We ran r²SCAN on intermetallic Fe$_{13}$Pt$_{3}$ [Pm$\bar{3}$m] and found that its largest local moment is 3.08 μ_B, its μ_0M_s is 2.24 T, its spin polarization ratio at the Fermi energy (absolute value) is 42 % and its FM stabilisation energy against the most favourable competing order is 119.5 meV per magnetic atom.